Computed values

1. HfNbTi2Si4 in Pmmm, at 4 GPa: r2SCAN unit-cell edge length a 3.615 Å, unit cell dimension b 4.439 Å, lattice parameter c 7.537 Å, crystal density 6.582 g/cc, average nearest-neighbor distance ⟨dNN⟩ 2.584 Å, d_min(Nb–first shell) 2.659 Å